monoclinic HfO<sub>2</sub> in P2<sub>1</sub>/c, niobium dopant on a hafnium site next to a sulfur dopant on an oxygen site, charge +1, on the O site with 3 Hf at 2.04 to 2.14 Å | r2SCAN meta-GGA (remark: such values missed their lab check, which had only other elements; the frozen core may make Hf's shifts 10 to 20% too large) | average change in hafnium 4f binding energy from its perfect-crystal value for 2 atoms 3.0 Å from the defect center (initial-state approximation) 0.27 eV | ΔE<sub>B</sub>(Hf 4f) w.r.t. perfect bulk (initial-state approx., 1 atom, 3.3 Å from defect center) 0.34 eV | ΔE<sub>B</sub>(Hf 4f) w.r.t. perfect bulk (initial-state approx., 1 atom, 3.4 Å from defect center) 0.13 eV | ΔE<sub>B</sub>(Hf 4f) w.r.t. perfect bulk (initial-state approx., 1 atom, 4.3 Å from defect center) 0.36 eV